Simulation summary

Au2AgCu (103) (P4/mmm, tetragonal); LDA; surface energy γ: 1.36 J/m2
W4Nb (100) (C2/m, monoclinic); r2SCAN; surface energy γ: 3.40 J/m2
Ir2Ni3 (0001) (R-3m, rhombohedral), no spin; r2SCAN; surface energy γ: 2.31 J/m2
Bi2SnMg (114) (I-42d, tetragonal); r2SCAN+rVV10; surface energy γ: 0.54 J/m2
Al7Mg2 (40-3) (C2/m, monoclinic); r2SCAN; surface energy γ: 0.93 J/m2
OsV3Ta2 (20-25) (R-3m, rhombohedral); r2SCAN; surface energy γ: 3.53 J/m2
Zr5Ga2C3 (R-3m), (01-12) surface; PBEsol; surface energy γ: 1.90 J/m2
β-FeBiO3 (010); r2SCAN+U; surface energy γ: 0.90 J/m2
Sc2GeO2 (I4/mmm), (102) surface; r2SCAN (remark: perhaps lowered by a distortion); surface energy γ: 0.60 J/m2
Be3Zr2Si (102) (Fmmm, orthorhombic); r2SCAN; surface energy γ: 2.18 J/m2
Sn3Ge (102) (P-4m2, tetragonal); r2SCAN+rVV10; surface energy γ: 0.84 J/m2
Nb5Ge3C (P63/mcm), (10-11) surface; r2SCAN; surface energy γ: 2.13 J/m2